compound	method	remark	D_0 [eV]
reaction MoF4(g) → MoF3(g) + F(g)	PBE0-D3(BJ)//ωB97X-D3(BJ)	not checked against measurements	4.44
gas-phase dissociation Sc(OMe) → Sc + OCH3	B2GP-PLYP-D3(BJ)//ωB97X-D3(BJ)	not checked against measurements; spin-contaminated	4.52
gas-phase dissociation TiCpMe2 → TiCpMe + CH3	CCSD(T)//ωB97X-D3(BJ)	not checked against measurements	2.59
reaction Co(CO)2(NO)(OH2)(g) → Co(CO)(NO)(OH2)(g) + CO(g)	ωB97M-V//ωB97X-D3(BJ)	not checked against measurements; spin-contaminated	1.00